Y3AlN in Pm-3m
functional: PET-OMat-S (machine-learned potential)
formation energy: -0.98 eV/atom

triclinic BaP10Si7 in P1, (001) in-plane biaxial strain of +1.6%
functional: HSE06 hybrid DFT
calculated smallest direct gap: 1.516 eV
energy relative to the unstrained cell: 5.037 meV/atom
mean in-plane stress, positive in tension: 2.209 GPa

cubic Br6Rb2Ta in Fm-3m
functional: DFT (PBEsol)
density of states within about 0.2 eV of the Fermi level: 0.921 states/eV per atom

rhombohedral O3W in R-3c, at the lattice parameters of TeO3
functional: PET-MAD-S 1.6 (machine-learned potential)
bulk modulus: 86 GPa
experiment: unstrained O3W (P21/c): bulk modulus 27 GPa